Computed values

trigonal SrAg2SeTe [P3m1], +1.5% (10-10) biaxial strain / DFT-r2SCAN / calculated band gap 0.7 eV
triclinic C4H12Br6O4Ta2 [P-1], at 1 GPa / HSE12+SOC / calculated band gap 3.9 eV
rhombohedral Sm6TaO12 [R-3] / DFT-r2SCAN / calculated band gap 0.0 eV
trigonal AgAuCu3In [P-3m1], P-3m1 ordering, 100% unlike pairs / OFR2 / calculated band gap 0.0 eV
rhombohedral Mg4ZnSeTe4 [R3m] / DFT-HSE06 / calculated band gap 2.4 eV
trigonal Nb3Ru2Mo4 [P-3m1] / SCAN / calculated band gap 0.0 eV
tetragonal SrMgCr2O8 [I-4m2] / WC / calculated band gap 2.5 eV
monoclinic Y2Ni2Ga3 [C2/m], under +4.5% shear between [010] and [001] / DFT-PBEsol / calculated band gap 0.0 eV
rhombohedral HfSeI2 [R3m] / DFT (LDA) (remark: doubtful: it relaxed to a cell whose proportions differ from the given one's by over 8%) / calculated band gap 1.4 eV
monoclinic SnGe4Se5 [C2/m], uniaxial ε_[100] = +1%, ε_⊥ = 0 / DFT (LDA) / calculated band gap 0.0 eV
In5AlN4As2 [P3m1], on the lattice of In5AlN4P2 / DFT-r2SCAN / calculated band gap 0.0 eV
rhombohedral VIn3O6 [R3], ferromagnetic / DFT (LDA) / calculated band gap 0.0 eV
cubic Cs2LiMnCl6 [Fm-3m] / DFT-r2SCAN / calculated band gap 0.0 eV
trigonal diiron silicide [P-3m1], +0.8% strain applied along the [0001] axis / DFT-HSE06 / calculated band gap 0.0 eV
rhombohedral copper aluminum sulfide [R3m] / PBE0 / calculated band gap 1.6 eV; vs experiment: CuAlS2 (chalcopyrite, I-42d): band gap 3.5 eV (298 K)
cubic La6GdSe8 [Fm-3m], -3.6% biaxial strain in (001), no Poisson relaxation / DFT-HSE06 / calculated band gap 0.0 eV
α-CF4 [C2/c], at 2 GPa / rVV10 / calculated band gap 9.3 eV
hexagonal Ti6Cd2P [P-62m] / DFT-PBEsol / calculated band gap 0.0 eV
triclinic C3H6N8 [P-1], at 0.5 GPa / r2SCAN+D3(BJ) / calculated band gap 4.3 eV
triclinic C7H5Br2NO2 [P-1] / DFT (LDA) / calculated band gap 2.7 eV
rhombohedral Sc3Ag3VSe8 [R-3m] / PBEsol+SOC / calculated band gap 0.0 eV
orthorhombic MgCdZn2O4 [Pmm2] / DFT-HSE06 / calculated band gap 2.3 eV
monoclinic Mg2Pb5S5Se2 [Cm], uniaxial ε_[010] = -3%, ε_⊥ = 0 / DFT (LDA) / calculated band gap 0.2 eV
tetragonal MoCo3Si2 [P4/mmm], lattice parameters set to MoRu3Si2 values / DFT (LDA) / calculated band gap 0.0 eV
monoclinic Pb4SSe2Te [C2/m] / DFT-HSE06 / calculated band gap 0.8 eV
cubic perovskite TlNiF3 / sX-LDA (remark: not the ground state) / calculated band gap 4.6 eV
hexagonal KPtH3 [P63/mmc] / DFT-HSE06 / calculated band gap 0.0 eV
tetragonal lithium ytterbium oxide [I41/amd] / TASK (remark: 4f levels left out) / calculated band gap 6.8 eV
monoclinic PdCr2Te4 [C2/m] / DFT-HSE06 (remark: not the ground state) / calculated band gap 0.0 eV
tetragonal Sr2NiO4 [I4/mmm], ferromagnetic / DFT (LDA) / calculated band gap 0.0 eV
tetragonal MgCu2SnS4 [P-42m] / GW (G₀W₀@r2SCAN) / calculated band gap 1.0 eV; vs experiment: MgCu2SnS4 (I-42m): band gap 1.6 eV
tetragonal TiTa2Mo5 [I4/mmm], +0.8% strain applied along the [110] axis / DFT-PBEsol / calculated band gap 0.0 eV